Simulation summary

DFT-HSE06 run on CaIn₂S₄ in No. 66, interstitial S finished: transition level (+2/0) above Ev = 0.96 eV, transition level (+2/0) below Ec = 2.15 eV, transition level (0/-2) above Ev = 1.94 eV, transition level (0/-2) below Ec = 1.17 eV
DFT-r2SCAN run on sillenite Bi₁₂GeO₂₀, Bi and Ge on each other's sites, charge: 0 finished: defect formation energy E_form of a closely spaced antisite pair = 1.80 eV
r2SCAN with HSE06 band edges run on BiMg₂O₆P in No. 62, interstitial O, at the defect's most favorable μ limit (remark: further charges may be stable) finished: formation energy for EF in the middle of the band gap = 2.85 eV
HSE06 on a learned potential's paths run on O₁₆Sr₂Ti₇ in No. 148, Sr vacancy (V_{Sr}) diffusion, ion charge: 2, path: the easiest finished: migration energy barrier = 1.30 eV